Calculations on interstitial Si in rhombohedral lanthanum aluminate (R-3c) with DD-RSH-CAM yield a Si–O nearest-neighbour bond length for charge +4 of 1.57 angstrom, a Si–O nearest-neighbour bond length for charge +2 of 1.77 angstrom, a Si–O nearest-neighbour bond length for charge +1 of 1.84 angstrom and a Si–O nearest-neighbour bond length for charge 0 of 1.85 angstrom.
Calculations on CdTe (F-43m) (in shear on (001) along [110], other stresses relaxed) with r2SCAN yield a ΔV/V_0 at shear strain γ = 21% of -1.5 %, a ΔV/V_0 at shear strain γ = 24.5% of -2.0 %, a ΔV/V_0 at shear strain γ = 28% of -2.6 %, a ΔV/V_0 at shear strain γ = 31.5% of -3.1 %, a ΔV/V_0 at shear strain γ = 33.7% of -3.0 % and a ΔV/V_0 at shear strain γ = 35% of -3.2 %.
Calculations on a complex of Be replacing Al and Be replacing Al in zinc blende aluminum arsenide (F-43m) (ground-state structure at each charge state q) with HSEsol (remark: the pair may not be bound; not checked against measurements) yield a relaxation volume in charge state -2 with the Fermi level at the valence band maximum of -21.0 Å^3, a relaxation volume of the defect with charge -2, electron chemical potential at the CBM of -14.5 Å^3, a sensitivity of the defect formation energy to biaxial tensile strain in the (001) plane, charge state -2, electron chemical potential at the VBM of 104 meV/% and a strain sensitivity of the charged-state formation energy at the VBM, q = -2, uniaxial tensile stress along [110], signed per unit tensile strain of 51 meV/%.
With HSE06 on r2SCAN+rVV10 geometries, we obtain for antipolar orthorhombic (Pbca) HfO2 with N on 3.12% of the anion sites and H on 3.12% of the anion sites (relaxed lattice, Hf32O60N2H2 simulation cell) (remark: not checked against measurements) a HOMO offset relative to the polar orthorhombic Pca2_1 phase, with levels aligned at the anions of 0.14 eV and a conduction band minimum relative to that of the polar Pca21 phase (aligned at the anions) of -0.18 eV.
With r2SCAN with HSE06 band edges + a polaron self-interaction correction, we obtain for Na replacing Sc in cubic scandium oxide (Wyckoff 8a site, 6-fold coordinated by O, mean neighbour distance 2.12 Å) (remark: a charge may not be stable; such peaks were too low in GaN) a luminescence band maximum for radiative capture of an electron by the defect with charge -1 of 3.28 eV.
With PBEsol ΔSCF on r2SCAN+rVV10 geometries, we obtain for a surface Al atom (bonded to 3 O, and to Cl of the adsorbate; 0.5 Å above the adsorbate-free surface's top heavy atom) beside reacted SiMe2Cl2 (split into C2H6ClSi (on O) and Cl (on Al)) on bare alpha-Al2O3 (0001) (adsorbate coverage of 0.73 per nm²) (remark: its lab check passed, but had no case like this; its calibration, in a metal, may not carry over; other products may be lower) an E_B(Al 2p3/2) (adsorbate-free surface E_vac = 0, calibrated to one experimental line) of 77.82 eV.
With r2SCAN+rVV10, we obtain for one CO2 molecule in borosilicate glass (BSG) with 4 B atoms per 15 Si atoms (Si30B8O72 cell) (lowest-energy site in one cell, centered 2.96 Å from the nearest atom of the pristine glass, shortest contact O–B 2.79 Å) (remark: not checked against measurements; the glass is a bond-switching model) a binding energy of the dissolved species in the host (free gas as zero, negative if bound) of -0.52 eV and a change in zero-point energy on dissolution of 0.02 eV.
With DD-r2SCAN, we obtain for Tc replacing In in ZB indium phosphide (ground-state structure at each charge state q) a (0/+) donor level above the valence band of 0.45 eV, a ∂(ε(+1/0) − E_VBM)/∂P of -19 meV/GPa and a shift per unit pressure of the (+1/0) trap depth measured from the conduction band edge, E_C − E_T of 107 meV/GPa.